{"compound": "unsupported (210) nanosheet comprising 3 cationic layers of antipolar Pbca-ZrO2", "system": "orientation given in the axes of a 10.1 × 5.3 × 5.1 Å cell, both faces clean", "method": "r2SCAN+rVV10", "remark": "not checked against measurements; it may have no barrier to the lower form; only metastable", "energy relative to the most stable structure found for this film [meV per cation]": 201}